GGA-PBEsol gives WRePt (P-6m2) a volume of 15.0 Å³ per atom.

HSE gives Zn₃BeTe₄ (#121) a computed minimum vertical gap between the valence and conduction bands of 2.67 eV, a ρ of 5.46 g cm⁻³ and a signed distance to the hull of all other phases (positive above) of 10 meV atom⁻¹.

r²SCAN predicts that Na₂BiSbS₄ (#37) has a mh* along the heaviest direction of 0.84 m0, a density of states effective mass of holes mdh of 0.46 m0, an energy separation between the highest and second-highest valence bands at the VBM k-point of 0.83 eV, a minimum splitting between the top two valence bands near the VBM of 0.71 eV and an average effective mass of the heavier carrier of 0.57 m0.

a calculation of effective masses (r²SCAN on HSE06+D3's structure, without spin-orbit coupling) predicts that PdIBr (#4) has a mean hole effective mass mh* of 1.27 m0, a conduction-band density of states effective mass of 0.64 m0, a lightest principal electron mass of 0.28 m0, a largest principal value of the conduction-band effective mass tensor of 0.66 m0, a vertical energy gap from the conduction band edge to the next band up of 0.59 eV and a density of states effective mass of holes mdh of 1.64 m0.

r²SCAN+rVV10 gives BaYCuS₃ (#63) (temperature: 300) a phonon mean free path at 50% cumulative lattice thermal conductivity at room temperature (BTE, r2SCAN) of 18.1 nm.

r²SCAN gives triclinic BiTaO₄ an E_form of -2.42 eV/atom.

r²SCAN gives Li₂WO₄ (#19) a ρ of 6.07 g cm⁻³, a signed distance to the hull of all other phases (positive above) of 56 meV atom⁻¹ and an E_coh of 5.58 eV/atom.

GGA-PBE predicts that BaTa₃Te₃ (#176) has an E_form of -0.59 eV/atom.

r²SCAN predicts that BaI₂·2H₂O (#15) has a volume of 18.9 Å³ per atom.

r²SCANh predicts that NaLi₂H₃ (#71) has a magnetic moment per atom of 0.00 μB/atom.

r²SCAN, of the electrons alone, at long wavelengths gives RbNbB₂O₆ (#9) a refractive index n of 1.781 and a birefringence of 0.099. As measured, RbNbB2O6 (phase not stated) has a refractive index of 1.802 (at 589 nm, greatest principal value).

HSE predicts that Ba₂PoO₄ (#139) has an E_form of -1.99 eV/atom.

r²SCAN gives RbMg₂Sb₂ (#139) a ρ of 4.01 g cm⁻³, a signed distance to the hull of all other phases (positive above) of 63 meV atom⁻¹, an E_coh of 2.42 eV/atom and a DOS at the Fermi level of 0.47 per eV per atom.

HSE gives sulvanite Cu₃TaTe₄ a computed bandgap energy of 1.86 eV.

HSE gives RbK₂InP₂ (#72) a computed bandgap energy of 1.42 eV.

r²SCAN+rVV10 predicts that Pb2CdO2Cl2 (C2/m) has a conduction-band density of states effective mass of 0.87 m0, a lightest principal electron mass of 0.38 m0, a largest principal value of the conduction-band effective mass tensor of 1.18 m0, a vertical energy gap from the conduction band edge to the next band up of 0.83 eV, a density of states effective mass of holes mdh of 1.54 m0 and a smallest principal effective mass of holes of 1.24 m0.